DFT results

We ran MACE-MPA-0 (machine-learned potential) on Rh<sub>4</sub>As<sub>4</sub>Se<sub>3</sub>S (#8) and found that its atomic volume is 18.4 Å^3/atom. We ran DFT (r2SCAN) on HfSn2O6 (P-31m) (+2.4% uniaxial strain along [0001], other dimensions held) and found that its static k value is 17.4. We ran GFN1-xTB (tight binding) on SbGeSi<sub>6</sub> (#146) and found that its atomic volume is 20.9 Å^3/atom. We ran DFT (r2SCAN) on Hf<sub>6</sub>Mn<sub>3</sub>NiIr<sub>2</sub> (#71) and found that its density ρ is 14.32 g/cc, its average nearest-neighbour interatomic distance is 2.748 Å, its lattice constant a is 4.515 Å, its lattice parameter b is 6.367 Å, its c-axis lattice parameter is 13.55 Å and its avg. distance from Ir to its 8 NNs is 2.773 Å. We ran DFT (r2SCAN) on LiAgAl<sub>2</sub>Te<sub>3</sub>Se (#8) and found that its highest phonon frequency at q = 0 for the cell used in the calculation is 374.6 1/cm and its ΔH<sub>mix</sub> relative to LiAgAl<sub>2</sub>Se<sub>4</sub> (I-42m) and LiAgAl<sub>2</sub>Te<sub>4</sub> (I-42m) is 8.916 meV/atom. When Hf<sub>2</sub>Ge (#140) is calculated with hybrid DFT (HSE06), the density of states N(E) averaged over approximately E<sub>F</sub> ± 0.4 eV is 0.328 states/eV per atom. When SbF3 (Ama2) (at 1.5 GPa) is calculated with HSE06+D3 (remark: without LO-TO splitting), the ω<sub>max</sub>(Γ) is 585 1/cm. We ran hybrid DFT (HSE06) on Zr<sub>2</sub>InAl (#123) and found that its bulk modulus K is 103 GPa. We ran DFT (r2SCAN) on Hg3ZnSe4 (R3m) and found that its E<sub>f</sub> is -0.38 eV/atom. When ScInN<sub>2</sub> (#65) is calculated with hybrid DFT (HSE06), the theoretical lowest direct bandgap is 2.578 eV. We ran r2SCAN+rVV10 on AgBS<sub>2</sub> (#15) and found that its m<sub>e</sub>* is 0.76 m₀. When AuGeSb (#198) is calculated with WC (remark: doubtful), the density of states N(E) averaged over approximately E<sub>F</sub> ± 0.4 eV is 0.387 states/eV per atom.